Compound	Functional	Remark	Result
the reaction AlF* → Al* + F* on Mo(110)	harmonic transition-state theory on r2SCAN+rVV10//rev-vdW-DF2	the same calculation in rev-vdW-DF2 missed its lab check on barriers	log10 of the forward rate constant in s⁻¹ at 200 °C -0.7; log10 of the forward rate constant in s⁻¹ at 300 °C 1.6; log10 of the forward rate constant in s⁻¹ at 400 °C 3.2; base-10 logarithm of the per-site reverse rate constant in s⁻¹ at 300 °C and unit coverages 7.6; log10 of the reactive sticking probability at 300 °C 0.0
the reaction CH3NCH* → CH3N* + CH* on Si-terminated CoSi2(111)	harmonic transition-state theory on r2SCAN+rVV10//rev-vdW-DF2	the same calculation in rev-vdW-DF2 missed its lab check on barriers	log10 of the forward rate constant in s⁻¹ at 200 °C -3.5; log10 of the forward rate constant in s⁻¹ at 300 °C -0.7; log10 of the forward rate constant in s⁻¹ at 400 °C 1.3; base-10 logarithm of the per-site reverse rate constant in s⁻¹ at 300 °C and unit coverages 8.0
the reaction cyclo[C(CH2CH3)CH2CH2CHCHCH]* → cyclo[C(CH2CH3)CH2CHCHCHCH]* + H* on Ru(0001)	harmonic transition-state theory on RPBE//rev-vdW-DF2	-	log10 of the forward rate constant in s⁻¹ at 200 °C 11.6; log10 of the forward rate constant in s⁻¹ at 300 °C 11.8; log10 of the forward rate constant in s⁻¹ at 400 °C 11.9; base-10 logarithm of the per-site reverse rate constant in s⁻¹ at 300 °C and unit coverages 6.1; log10 of the reactive sticking probability at 300 °C -3.1
decomposition CH$_3$CH$_2$CH* → CH$_3$CH$_2$C* + H* over Si-terminated IrSi(011), indexed with b < a < c	harmonic transition-state theory on RPBE//rev-vdW-DF2	-	log10 of the forward rate constant in s⁻¹ at 200 °C 2.2; log10 of the forward rate constant in s⁻¹ at 300 °C 4.1; log10 of the forward rate constant in s⁻¹ at 400 °C 5.5; base-10 logarithm of the per-site reverse rate constant in s⁻¹ at 300 °C and unit coverages 6.6
the reaction SiI2(CH3)2* → SiI(CH3)2* + I* on Cu(111)	harmonic transition-state theory on rev-vdW-DF2	this method missed its lab check on barriers	log10 of the forward rate constant in s⁻¹ at 200 °C 8.3; log10 of the forward rate constant in s⁻¹ at 300 °C 9.1; log10 of the forward rate constant in s⁻¹ at 400 °C 9.7; log10 of the reactive sticking probability at 300 °C -1.5
the reaction CH3C(CH3)OH* → CH3C(CH3)O* + H* on W(110)	harmonic transition-state theory on RPBE//rev-vdW-DF2	-	log10 of the forward rate constant in s⁻¹ at 200 °C 8.2; log10 of the forward rate constant in s⁻¹ at 300 °C 9.1; log10 of the forward rate constant in s⁻¹ at 400 °C 9.7; base-10 logarithm of the per-site reverse rate constant in s⁻¹ at 300 °C and unit coverages -2.9
H atom transfer from adsorbed H$_2$O to the Al-terminated RuAl(100) surface, leaving OH*	harmonic transition-state theory on RPBE//rev-vdW-DF2	-	log10 of the forward rate constant in s⁻¹ at 200 °C 9.1; log10 of the forward rate constant in s⁻¹ at 300 °C 9.6; log10 of the forward rate constant in s⁻¹ at 400 °C 10.0; base-10 logarithm of the per-site reverse rate constant in s⁻¹ at 300 °C and unit coverages 1.2; log10 of the reactive sticking probability at 300 °C -3.6
surface step CH$_3$C(O)NCH* + O* → CH$_3$C(O)NC* + OH* on the (111) face of iridium	harmonic transition-state theory on RPBE//rev-vdW-DF2	-	base-10 logarithm of the per-site forward rate constant in s⁻¹ at 200 °C and unit coverages 2.8; base-10 logarithm of the per-site forward rate constant in s⁻¹ at 300 °C and unit coverages 4.8; base-10 logarithm of the per-site forward rate constant in s⁻¹ at 400 °C and unit coverages 6.2; base-10 logarithm of the per-site reverse rate constant in s⁻¹ at 300 °C and unit coverages 1.8
H atom transfer from adsorbed CH$_3$NCCH$_2$ to the Si-terminated NiSi$_2$(111) surface, leaving CH$_2$CNCH$_2$*	harmonic transition-state theory on rev-vdW-DF2	this method missed its lab check on barriers	log10 of the forward rate constant in s⁻¹ at 200 °C 1.7; log10 of the forward rate constant in s⁻¹ at 300 °C 3.6; log10 of the forward rate constant in s⁻¹ at 400 °C 4.9; base-10 logarithm of the per-site reverse rate constant in s⁻¹ at 300 °C and unit coverages 9.1; log10 of the reactive sticking probability at 300 °C 0.0
reaction NiCp2* → Ni(cyclo[CCHCHCHCH])(Cp)* + H* on Ni/Si-terminated NiSi(111)	harmonic transition-state theory on rev-vdW-DF2	this method missed its lab check on barriers	log10 of the forward rate constant in s⁻¹ at 200 °C 4.0; log10 of the forward rate constant in s⁻¹ at 300 °C 5.6; log10 of the forward rate constant in s⁻¹ at 400 °C 6.7; base-10 logarithm of the per-site reverse rate constant in s⁻¹ at 300 °C and unit coverages -11.3; log10 of the reactive sticking probability at 300 °C 0.0
dissociation of adsorbed RhO into adsorbed Rh and O on Rh(211)	harmonic transition-state theory on optB88-vdW//rev-vdW-DF2	the same calculation in rev-vdW-DF2 missed its lab check on barriers	log10 of the forward rate constant in s⁻¹ at 200 °C 6.4; log10 of the forward rate constant in s⁻¹ at 300 °C 7.5; log10 of the forward rate constant in s⁻¹ at 400 °C 8.3; base-10 logarithm of the per-site reverse rate constant in s⁻¹ at 300 °C and unit coverages 8.4
the reaction Al(N(CH3)2)Cl* → AlCl* + N(CH3)2* on Al-terminated θ-CuAl2(001)	harmonic transition-state theory on rev-vdW-DF2	this method missed its lab check on barriers; the surface itself rearranges	log10 of the forward rate constant in s⁻¹ at 200 °C 2.7; log10 of the forward rate constant in s⁻¹ at 300 °C 4.7; log10 of the forward rate constant in s⁻¹ at 400 °C 6.0
SiHBr$_2$* decomposition to SiHBr* + Br* on the Si termination of C49-TiSi$_2$(021) in the a < c < b cell setting	harmonic transition-state theory on RPBE//rev-vdW-DF2	the surface itself rearranges; no saddle, as the path falls straight to the products	log10 of the forward rate constant in s⁻¹ at 200 °C 6.1; log10 of the forward rate constant in s⁻¹ at 300 °C 7.1; log10 of the forward rate constant in s⁻¹ at 400 °C 7.9; base-10 logarithm of the per-site reverse rate constant in s⁻¹ at 300 °C and unit coverages 2.5
elementary step CH$_2$N* → HCN* + H* at the Co/Si-terminated (100) surface of CoSi	harmonic transition-state theory on optB88-vdW//rev-vdW-DF2	the same calculation in rev-vdW-DF2 missed its lab check on barriers	log10 of the forward rate constant in s⁻¹ at 200 °C 4.9; log10 of the forward rate constant in s⁻¹ at 300 °C 6.5; log10 of the forward rate constant in s⁻¹ at 400 °C 7.6; base-10 logarithm of the per-site reverse rate constant in s⁻¹ at 300 °C and unit coverages 9.6
elementary step AlClI$_3$* → AlClI$_2$* + I* at the Al/Sc-terminated (111) surface of Al$_3$Sc	harmonic transition-state theory on r2SCAN+rVV10//rev-vdW-DF2	the same calculation in rev-vdW-DF2 missed its lab check on barriers; further bonds break past the saddle	log10 of the forward rate constant in s⁻¹ at 200 °C 10.1; log10 of the forward rate constant in s⁻¹ at 300 °C 10.5; log10 of the forward rate constant in s⁻¹ at 400 °C 10.8; base-10 logarithm of the per-site reverse rate constant in s⁻¹ at 300 °C and unit coverages 2.8
cleavage of iodine from surface-bound SiF$_2$I, with SiF$_2$ and I both staying adsorbed, on tetragonal WSi$_2$(112) terminated by silicon	harmonic transition-state theory on RPBE//rev-vdW-DF2	the saddle has no imaginary mode on a rigid slab; the surface itself rearranges	log10 of the forward rate constant in s⁻¹ at 200 °C 8.4; log10 of the forward rate constant in s⁻¹ at 300 °C 9.0; log10 of the forward rate constant in s⁻¹ at 400 °C 9.5; base-10 logarithm of the per-site reverse rate constant in s⁻¹ at 300 °C and unit coverages 7.0
the reaction Ta(HBr)(NH)Br* → Ta(NH)Br* + HBr* on N-terminated ε-TaN(10-11)	harmonic transition-state theory on rev-vdW-DF2	this method missed its lab check on barriers; the saddle is mainly another motion than the bond's breaking; further bonds break past the saddle	log10 of the forward rate constant in s⁻¹ at 200 °C 8.1; log10 of the forward rate constant in s⁻¹ at 300 °C 8.9; log10 of the forward rate constant in s⁻¹ at 400 °C 9.4; base-10 logarithm of the per-site reverse rate constant in s⁻¹ at 300 °C and unit coverages 5.5
the reaction SiH2I* → SiHI* + H* on Ru/Si-terminated CsCl-type RuSi(110)	harmonic transition-state theory on rev-vdW-DF2	this method missed its lab check on barriers	log10 of the forward rate constant in s⁻¹ at 200 °C 4.6; log10 of the forward rate constant in s⁻¹ at 300 °C 6.0; log10 of the forward rate constant in s⁻¹ at 400 °C 7.0; base-10 logarithm of the per-site reverse rate constant in s⁻¹ at 300 °C and unit coverages 7.7
surface reaction AlH(CH$_3$)$_2$* + NiCl$_2$* ⟶ AlH(CH$_3$)$_2$Cl* + NiCl* on the Al/Ni-terminated NiAl(110) slab	harmonic transition-state theory on r2SCAN+rVV10//rev-vdW-DF2	the same calculation in rev-vdW-DF2 missed its lab check on barriers; only an estimate, as no saddle converged; further bonds break past the saddle	base-10 logarithm of the per-site forward rate constant in s⁻¹ at 200 °C and unit coverages -0.1; base-10 logarithm of the per-site forward rate constant in s⁻¹ at 300 °C and unit coverages 1.9; base-10 logarithm of the per-site forward rate constant in s⁻¹ at 400 °C and unit coverages 3.4; base-10 logarithm of the per-site reverse rate constant in s⁻¹ at 300 °C and unit coverages 9.3
the reaction AlH(CH3)2I* → AlH(CH3)I* + CH3* on Al-terminated Al3Ti(110)	harmonic transition-state theory on optB88-vdW//rev-vdW-DF2	the same calculation in rev-vdW-DF2 missed its lab check on barriers; a bond is so stretched that an adsorbate may be little more than its pieces; only an estimate, as no saddle converged	log10 of the forward rate constant in s⁻¹ at 200 °C 9.8; log10 of the forward rate constant in s⁻¹ at 300 °C 10.2; log10 of the forward rate constant in s⁻¹ at 400 °C 10.5
the reaction CH* → C* + H* on N/Ti-terminated TiN(100)	harmonic transition-state theory on RPBE//rev-vdW-DF2	-	log10 of the forward rate constant in s⁻¹ at 200 °C -1.0; log10 of the forward rate constant in s⁻¹ at 300 °C 1.6; log10 of the forward rate constant in s⁻¹ at 400 °C 3.4; base-10 logarithm of the per-site reverse rate constant in s⁻¹ at 300 °C and unit coverages 9.0
reaction cyclo[CH(SiH3)CHCHCHCH]* → cyclo[CH(SiH2)CHCHCHCH]* + H* on Si-terminated TiSi(210) (axes b < c < a)	harmonic transition-state theory on rev-vdW-DF2	this method missed its lab check on barriers	log10 of the forward rate constant in s⁻¹ at 200 °C 12.2; log10 of the forward rate constant in s⁻¹ at 300 °C 12.3; log10 of the forward rate constant in s⁻¹ at 400 °C 12.5; base-10 logarithm of the per-site reverse rate constant in s⁻¹ at 300 °C and unit coverages 11.6; log10 of the reactive sticking probability at 300 °C 0.0
reaction cyclo[CH2CH2CHCHCH]* → CpH* + H* on Sc/Si-terminated ScSi(010) (axes c < a < b)	harmonic transition-state theory on r2SCAN+rVV10//rev-vdW-DF2	the same calculation in rev-vdW-DF2 missed its lab check on barriers; the barrier may be too low, as DFT didn't follow the whole path	log10 of the forward rate constant in s⁻¹ at 200 °C 4.3; log10 of the forward rate constant in s⁻¹ at 300 °C 5.7; log10 of the forward rate constant in s⁻¹ at 400 °C 6.7; base-10 logarithm of the per-site reverse rate constant in s⁻¹ at 300 °C and unit coverages 5.8
the reaction H2O* + I* → HI* + OH* on Si-terminated NbSi2(10-12)	harmonic transition-state theory on r2SCAN+rVV10//rev-vdW-DF2	the same calculation in rev-vdW-DF2 missed its lab check on barriers	base-10 logarithm of the per-site forward rate constant in s⁻¹ at 200 °C and unit coverages 4.8; base-10 logarithm of the per-site forward rate constant in s⁻¹ at 300 °C and unit coverages 6.0; base-10 logarithm of the per-site forward rate constant in s⁻¹ at 400 °C and unit coverages 6.8; base-10 logarithm of the per-site reverse rate constant in s⁻¹ at 300 °C and unit coverages 10.8